First-principles data

## Sc4FeIn3 (space group P4/mmm)
PBEsol+DMFT results
largest lasting moment of a d shell in the paramagnet: 0.629 μB
largest instantaneous moment of a d shell: 1.813 μB
mass enhancement of the quasiparticles: 1.273

## S$_{8}$Sn$_{2}$TaTi (space group P2/m)
rVV10 results
lowest optical phonon at the zone centre (negative if imaginary): -94.99 cm⁻¹

## Al$_{6}$CuTa (space group P4/mmm)
r2SCAN meta-GGA results
lattice constant a: 3.882 Å
lattice constant c: 8.079 Å

## ordered Cd$_{0.25}$Mg$_{0.5}$Hg$_{0.25}$S$_{0.75}$Se$_{0.25}$ (space group Amm2)
PET-OMat-S+D3(BJ) (machine-learned potential) results
bulk modulus: 56 GPa

## Mg3IrCu2 (space group P-3m1)
HSE06 hybrid DFT results
density of states within about 0.4 eV of the Fermi level: 0.288 states/eV per atom

## Sr2OsH6 (space group Fm-3m), (110) surface, 5.3 Å film
HSE06 hybrid DFT results
computed smallest direct gap: 2.792 eV

## Ba$_{4}$Pd$_{8}$S$_{15}$Sb (space group Cm)
optB86b-vdW results
largest spin moment on one atom: 0.242 μB

## BaPtTeO6 (space group P312)
optPBE-vdW results
mean electron effective mass: 1.40 electron masses

## VRh4Pt4 (space group I4/mmm), (100) surface, 8.1 Å film
HSE06 hybrid DFT results
computed band gap: 0.0 eV

## coesite (SiO2) (space group C2/c), Re substituting for Si (site 2 of 2), 1 in 8
r2SCAN meta-GGA results
net spin moment of the cell: 1 μB
largest spin moment on one atom: 0.526 μB

## VRh2Ga (space group P4/mmm), neutral Ga vacancy, 32-atom cell, from the pure elements
r²SCAN+SOC results
formation energy: 1.9 eV

## Ge$_{2}$PtTi (space group Pmc2$_{1}$)
PET-OMat-S (machine-learned potential) results
volume: 17 Å³ per atom

## Ti3N4 (space group Pnma)
r2SCAN meta-GGA results
formation energy: -1.6 eV per atom

## ordered Ba$_{0.5}$Sr$_{0.5}$LaNSe (space group Pc)
DFT (PBEsol) results
volume: 28 Å³ per atom

## IrLa$_{2}$O$_{7}$Y (space group Ama2)
SevenNet-0 (machine-learned potential) results
bulk modulus: 125 GPa

## RbIO$_{2}$F$_{2}$ (rubidium difluoroiodate) (space group Pca2$_{1}$), (100) slab, 12.7 Å thick
HSE06 hybrid DFT results
surface energy: 0.2 J/m²